{"formula": "one HCl molecule on free-standing monolayer h-BN with a triangular 16-atom hole (ten B and six N) whose 12 rim atoms are replaced by O", "case": "the relaxed defect's two sides differ, and one is called the upper", "xc": "r2SCAN+rVV10", "remark": "r2SCAN+rVV10 missed its lab check on the few such cases measured; only a gas that has settled in a well meets a barrier", "permeation transition-state energy relative to the gas phase [eV]": -0.212}
{"formula": "one NO molecule on free-standing graphene with a single-ring six-atom vacancy cluster edged by 6 C-H groups (one H per rim carbon)", "xc": "RPBE-D3(0) on r2SCAN+rVV10 geometries", "remark": "r2SCAN+rVV10 missed its lab check on the few such cases measured; partly strain, at r2SCAN+rVV10's lattice constant", "permeation transition-state energy relative to the gas phase [eV]": 1.19}
{"formula": "one Xe atom on free-standing graphene with a six-atom hole (one ring)", "xc": "r2SCAN+rVV10", "remark": "r2SCAN+rVV10 missed its lab check on the few such cases measured", "permeation transition-state energy relative to the gas phase [eV]": 0.36, "adsorption energy E_ads in the physisorbed state (negative when bound) [eV]": -0.195, "permeation barrier height E(TS) − E(physisorbed) [eV]": 0.56}
{"formula": "one CO molecule on free-standing monolayer 1H-MoS2 with a vacancy of one Mo and all its six S neighbours", "xc": "r2SCAN+rVV10", "remark": "r2SCAN+rVV10 missed its lab check on the few such cases measured; the empty opening is metastable; one such state, which may not be the lowest", "energy with respect to the free gas in the chemisorbed configuration [eV]": -2.56}
{"formula": "single He atom interacting with a perfect free-standing monolayer of 1H-MoSe2", "xc": "RPBE-D3(0) on r2SCAN+rVV10 geometries", "remark": "r2SCAN+rVV10 missed its lab check on the few such cases measured; partly strain, at r2SCAN+rVV10's lattice constant", "permeation transition-state energy relative to the gas phase [eV]": 4.70, "permeation barrier height E(TS) − E(physisorbed) [eV]": 4.72, "overall translocation barrier relative to the in-pore binding site [eV]": 0.15}